Calculated properties

compound; case; theory; remark; common logarithm of the reaction rate constant over the barrier (s⁻¹) at T = 400 °C; common logarithm of the reaction rate constant over the barrier (s⁻¹) at T = 600 °C; common logarithm of the reaction rate constant over the barrier (s⁻¹) at T = 800 °C; common logarithm of the reaction rate constant over the barrier (s⁻¹) at T = 1000 °C
Si(111):H; reaction H* + H* → H2(g) (recombinative desorption) at two neighbouring top atoms (Ge-H and Ge-H), 1.15 nm² cell; transition-state theory on r2SCAN+rVV10; this method missed its lab check on barriers; 0.3; 3.5; 5.4; 6.8